DFT results

We ran BEEF-vdW on the (110) surface of RhPdZnAl (space group P4mm) (4.3 Å film) and found that its work function is 4.85 eV.